First-principles data

| Formula | Space group | Case | Method | Remark | Result |
|---|---|---|---|---|---|
| ordered Mg0.25Zn0.75S0.5Te0.5 | P3m1, No. 156 | Cu-on-Mg substitution (next to 3 S and 1 Te), 1 in 6 | SCAN+rVV10 | doubtful | total spin magnetic moment of the cell 0.320 Bohr magnetons; maximum local spin moment 0.050 Bohr magnetons |
| HgP2(100) surface | Pna2_1, No. 33 | 9.8 Å film | HISS | - | ionization energy 5.33 eV |